CrVO4-type indium phosphate, Mg incorporated on the In sublattice | r²SCAN with HSE06 band edges (remark: further charges may be stable) | emission FWHM at 300 K for electron capture in charge state 0 0.88 eV
La₃YO₆ (Ia3̄), N incorporated on the O sublattice | r²SCAN with HSE06 band edges | (+3/+2) triple donor level above the valence band 0.98 eV | (+3/+2) triple donor level below the conduction band 3.54 eV | (+2/0) transition level above the valence band 1.50 eV | (+2/0) transition level below the conduction band 3.02 eV | (0/-1) acceptor level above the valence band 2.18 eV | (0/-1) acceptor level below the conduction band 2.34 eV
scheelite yttrium niobate, Co incorporated on the Nb sublattice | r²SCAN with HSE06 band edges (remark: further charges may be stable) | (+3/+2) triple donor level above the valence band 0.73 eV | (+3/+2) triple donor level below the conduction band 4.72 eV | (+2/0) transition level above the valence band 0.97 eV | (+2/0) transition level below the conduction band 4.49 eV | (0/-1) acceptor level above the valence band 1.49 eV | (0/-1) acceptor level below the conduction band 3.97 eV
PtGeSe(010) surface (Pca2₁), Se termination above Pt | r2SCAN meta-GGA | theoretical surface electronic gap 0.43 eV